1. H-terminated Si0.5Ge0.5(100)-(2×1), one H per dimer atom, with added O at 0.8 nm⁻², recoil ejection of SiO from the surface, E_kick = 10.31 eV away from the surface along its normal, on SiO as a whole incl. bridging ligands, single run, 3 Si-Ge and 1 O-Si anchoring bonds, Si 2.83 Å below the topmost atom, 1.22 nm² cell, 0 K: r2SCAN molecular dynamics normal translational energy of SiO at t = 8.09 fs 8.85 eV, normal translational energy of SiO at t = 16.82 fs 6.20 eV, normal translational energy of SiO at t = 27.3 fs 4.09 eV, normal translational energy of SiO at t = 40.8 fs 2.97 eV, normal translational energy of SiO at t = 54.3 fs 2.51 eV, normal translational energy of SiO at t = 70.8 fs 2.10 eV